DFT results

[HSE06] monoclinic Hg3Mg2CaO6 [C2/m]: formation energy = -1.59 eV atom⁻¹